Simulation summary

Calculations on GeGaBiSe [P3m1, no. 156] with BLYP+D3 (remark: doubtful: it relaxed to a cell whose proportions differ from the given one's by over 8%) yield a formation energy of -0.29 eV per atom.